Computed values

We ran DFT (r2SCAN) on VNi6Ge (space group P4/mmm) and found that its energy of the cheapest swap of two unlike atoms is 0.46 eV.
When half-Heusler MgPdSb is calculated with DFT (r2SCAN), the energy of the cheapest swap of two unlike atoms is 1.73 eV.
When A15 Nb3Pt (space group Pm-3n) is calculated with DFT (r2SCAN), the energy of the cheapest swap of two unlike atoms is 0.65 eV.
We ran DFT (r2SCAN) on As3Sr2Zn2 (space group C2/m) (remark: another defect is cheaper) and found that its energy of the cheapest swap of two unlike atoms is 2.48 eV.
We ran DFT (r2SCAN) on Ir8Mn (space group I4/mmm) and found that its energy of the cheapest swap of two unlike atoms is -0.09 eV.
We ran DFT (r2SCAN) on InPd2 (space group Pnma) and found that its energy of the cheapest swap of two unlike atoms is 1.32 eV.
When Ni4Rh3 (space group I4/mmm) is calculated with DFT (r2SCAN), the energy of the cheapest swap of two unlike atoms is -0.10 eV.
When MgAl2GeN4 (space group I-42m) is calculated with DFT (r2SCAN), the energy of the cheapest swap of two unlike atoms is 0.44 eV.
We ran DFT (r2SCAN) on tetragonal scheelite BiO4V and found that its energy of the cheapest swap of two unlike atoms is 2.56 eV.
When GaTe2Tl (space group I4/mcm) (elements: metals) is calculated with DFT (r2SCAN), the energy of the cheapest swap of two unlike atoms is 1.66 eV.
When CaGd2O4 (space group Pnma) is calculated with DFT (r2SCAN), the energy of the cheapest swap of two unlike atoms is 0.21 eV.
When Ag2GeMgS4 (space group I-4) is calculated with DFT (r2SCAN), the energy of the cheapest swap of two unlike atoms is 0.36 eV.